Calculated properties

Calculations on the initial uptake of BCl3 with no inhibitor on bare Si(100), with buckled dimers (p(2×2)) versus methylated amorphous SiO2 (a model of SiOCH), with 2.8 Si-CH3 and 1.4 OH per nm² (precursor pressure of 10 Pa) with transition-state theory on HSE06-D3(BJ)//r2SCAN+rVV10 (no better than guessing on published processes) (remark: r2SCAN+rVV10 missed its lab check on sticking probabilities; first steps on ideal surfaces, not a film's selectivity; one patch of a glass that a learned potential made; the slab may have a lower form; this approach missed its lab check on selectivity; uptake on bare Si may be too high) yield a number of orders of magnitude by which the uptake rate on bare Si exceeds that on SiOCH at 400 °C of 4.7 and a number of orders of magnitude by which the uptake rate on bare Si exceeds that on SiOCH at 500 °C of 3.6.